Compound & Symmetry & System & Functional & Remark & Result & experimental value \\
\hline
SnSi3Ge4 & P3m1 & Bi substituting for Ge (site 3 of 4), 1 in 16 & GGA-PBE & - & electronic density of states near the Fermi level (within about 0.4 eV) 0.124 states/eV per atom & - \\
GeSi5W3 & Imm2, no. 44 & - & GGA-PBE & - & E_form -0.25 eV per atom & - \\
Hf8Zr4AlGa3 & Fmm2 & - & r²SCAN & - & E_form -0.17 eV per atom & - \\
Ag6AlSn & Pmm2, no. 25 & neutral V_Ag (site 3 of 4), 32 atoms per supercell & GGA-PBE & - & mean outward NN displacement Δr around the defect -0.040 Å; maximum change in position of a host atom 0.130 Å & - \\
CaCuP & P63/mmc & Au substituting for Cu, 1 in 8 & GGA-PBEsol & doubtful: the average over energy may be far from the value at the Fermi level itself, and can even change the other way & electronic density of states near the Fermi level (within about 0.4 eV) 0.219 states/eV per atom & - \\
epsilon-Cu3Sn (1 0 0) surface & Pmmn, no. 59 & 4.3 Å slab & r²SCAN & - & surface energy 0.99 J m⁻² & - \\
MoNbS2Se2 & P-6m2, no. 187 & neutral V_Se, 24 atoms per supercell & GFN1-xTB (tight binding) & - & electronic density of states near the Fermi level (within about 0.4 eV) 0.617 states/eV per atom & - \\
Cs2Rb2Cl3Br & Pmm2 & neutral Li interstitial, under +0.8% of biaxial strain in the (100) plane ({110} on the underlying tetragonal axes), 32-atom cell, from the pure elements & GGA-PBE & doubtful & formation enthalpy 1.94 eV & - \\
InKTe2 & I4/mcm, no. 140 & - & RPBE+D3 & - & theoretical energy gap 1.09 eV & - \\
Cd3Se2Te & P3m1 & - & GGA-PBEsol & doubtful: the gap is so narrow that the bands may be crossed or inverted & theoretical min. direct gap 0.030 eV & - \\
GaInPSb (11-20) surface & P3m1, no. 156 & 4.2 Å slab & DFT-LDA & - & theoretical energy gap 1.34 eV & - \\
HfO6SiSr2 (1 1 0) surface & Fm-3m, no. 225 & 5.5 Å slab & r²SCAN & - & surface energy 2.41 J m⁻² & - \\
ZrCuSiAs & P4/nmm & neutral As vacancy, 32-atom cell & GGA-PBE & - & electronic density of states near the Fermi level (within about 0.4 eV) 0.236 states/eV per atom & - \\
high-temperature clinoenstatite (MgSiO3) & C2/c & (001) surface, 4.9 Å film & HSE06@PBE & - & E_vac − E_VBM 7.12 eV & - \\
ordered Zr0.5Ti0.5Si2 (1 1 0) surface & C2/m, no. 12 & 3.5 Å slab & GGA-PBE & - & electron work function 3.25 eV & - \\
CuMg6Sb & Amm2, no. 38 & neutral Cu_Sb, vs. pure elements, 32 atoms/cell & r²SCAN & - & formation enthalpy 1.03 eV & - \\
Si2GeC & P-4m2 & - & GFN1-xTB (tight binding) & doubtful: the cell and its end members may not have kept one structure & energy of mixing ΔE_mix (reference states: SiC and SiGe, both in space group F-43m) 196.3 meV/atom & - \\
Ga2Te3 (gallium(III) telluride) & R-3m, no. 166 & (11-20) surface plane, 4.1 Å slab & GGA-PBEsol & - & surface energy 0.14 J m⁻² & - \\
wurtzite aluminum arsenide (11-20) surface & - & 6.1 Å slab & r²SCAN & - & E_vac − E_VBM 5.70 eV & AlAs (F-43m): ionisation energy = 6 eV \\
Al8Cu2PtRu & C222, no. 21 & neutral V_Al (next to 11 Al, 2 Cu and 2 Pt), 36 atoms per supercell & rSCAN & - & electronic density of states near the Fermi level (within about 0.4 eV) 0.389 states/eV per atom & - \\
TaWSSe3 & P3m1 & Nb substituting for Ta, 1 in 4 & MACE-MPA-0 (machine-learned potential) & doubtful: it includes the strain energy of another functional's geometry & substitution energy -0.08 eV & - \\
AlGa2In2P5 & Cm, no. 8 & - & GGA-PBEsol & - & a 6.882 Å; unit cell dimension b 3.974 Å; c-axis lattice parameter 16.41 Å & - \\
Si4TaW & Cmmm, no. 65 & - & GGA-PBEsol & - & E_form -0.48 eV per atom & - \\
KNaNbO6Ta & Pmm2, no. 25 & - & vdW-DF2 & doubtful & reciprocal of the direction-averaged inverse hole effective mass 1.641 mₑ & - \\
ordered InTe0.75S0.25 & - & isolated sheet & r²SCAN+D3(BJ) & doubtful: it includes the strain energy of another functional's geometry & mixing enthalpy ΔH_mix with respect to InTe and InS in the same 2D structure 22.00 meV/atom & - \\
cubic perovskite CsF3Hg & - & La_Hg, site fraction 1/7 & GGA-PBE & - & a 4.737 Å; mean distance between the dopant and its 6 nearest neighbours 2.317 Å; per-atom volume change ΔV/V0 4.198 % & - \\
LiNiOS (11-20) surface & R3m, no. 160 & 4.6 Å slab & GGA-PBE & - & theoretical energy gap 0.00 eV & - \\
D03 LaMg3 & - & Zr_La, site fraction 1/8 & GGA-PBEsol & doubtful & substitution energy 1.14 eV & - \\
BiCu (11-20) surface & P63/mmc, no. 194 & 11.1 Å slab & GGA-PBE & - & average nearest-neighbor distance 2.690 Å; geometric slab thickness excluding atomic radii 8.805 Å; min. internuclear distance 2.595 Å & - \\
Ba2LaO6Ta (0 1 0) surface & C2/m, no. 12 & 6.0 Å slab & r²SCAN & doubtful: it includes the strain energy of another functional's geometry & surface energy 1.06 J m⁻² & - \\
AlN3Sc2 (1 1 0) surface & I4/mmm, no. 139 & 8.8 Å slab & r²SCANh & - & theoretical energy gap 1.85 eV & - \\
NiRu (1 0 1) surface & P4/mmm, no. 123 & 6.4 Å slab & GGA-PBE & - & electronic density of states near the Fermi level (within about 0.2 eV) 1.546 states/eV per atom & - \\